Simulation summary

According to LDA (CP2K, unrelaxed, minimal basis), the Ru (21$\bar{3}$0) grain boundary (structure 2) has a specific resistance of 0.6669 fΩ m².
According to PET-MAD (a learned potential, free layers: 2, layers: 4), O$_{2}$ on Rh(111) at zero precoverage has a O2 dissociation barrier of 0.00 eV and a O2 dissociative adsorption energy of -5.71 eV.
At the LDA (SIESTA, unrelaxed, basis: double-ζ polarised) level, the Mo Σ13(510) GB with co-segregated C (interstitial site 1) and S (tight substitutional site) shows a specific resistance of 0.9904 fΩ m².
According to PET-MAD (a learned potential, unrelaxed), a-Zr$_{0.50}$Si$_{0.50}$/Si (contact sample 2, dopant: Sb_Si, plane 5, site 4, NN: 4 Si) has a segregation energy from the bulk of -0.11 eV.
According to PET-MAD (a learned potential), oxygen on Pt(111) at +4% strain has a O adsorption energy at 1/4 ML of -2.41 eV, a O adsorption energy from 1/4 to 1/2 ML of -1.84 eV, a O adsorption energy from 1/2 to 1 ML of -0.918 eV and a upright O vibration at 1/4 ML of 392 cm⁻¹.
At the OrbMol (a learned potential, on PBE0 structures) level, the insertion of Al(CH3) into H3Si-PH2 shows a binding energy of the complex of 11.10 kJ/mol, an insertion barrier of 117.87 kJ/mol and a reaction energy of -129.32 kJ/mol.
At the DFT (r2SCAN) level, B-doped a-Ti$_{0.50}$Si$_{0.50}$/Si contact sample 15 (dopant on Si site 4, layer 2, coordination: 1 Ti + 4 Si) shows a volume added by the dopant of -12.2 Å³, an energy left once the dopant is taken out of 0.00040 eV and a volume change left once the dopant is taken out, in size of 0.28 Å³.
According to r2SCAN (VASP, relaxed), the Ga-on-Si substitution with 5 Ti and 3 Si neighbours in the film of the a-Ti$_{0.50}$Si$_{0.50}$-on-Si contact (site 5, sample 1) has a segregation energy from the bulk of -0.754 eV, a shift of the electron barrier of -0.0475 eV and a volume added by the dopant of 1.35 Å³.
According to PET-OMATPES (a learned potential), a Σ13(510) grain boundary in Co, second form, with B in hole 1 and S in hole 2 has a segregation energy per defect of -1.78 eV, a boundary energy of -0.243 J/m² and an excess volume of 0.613 Å.
At the PET-MAD (a learned potential, unrelaxed) level, the As-doped a-Ti$_{0.50}$(Si,Ge)0.50/Si$_{0.5}$Ge$_{0.5}$ contact (sample 7, dopant on Ge site 2 in plane 1, with 2 Ge and 2 Si neighbors) shows a segregation energy from the bulk of -0.141 eV.
At the kinetic Monte Carlo on BEEF-vdW (VASP) level, surface oxygen on a monolayer Pt film on Ru(0001) after 1 × 10⁻⁶ Torr·s of O$_{2}$ at 350 K shows an oxygen coverage of 0.00 ML.
At the PET-MAD (a learned potential, unrelaxed) level, Ga for Ge in plane 4 (site 4, with 2 Ge and 2 Si as neighbours) at a contact of amorphous Ti0.50(Si,Ge)0.50 on Si0.5Ge0.5, sample 1 shows a segregation energy from the bulk of -0.0782 eV.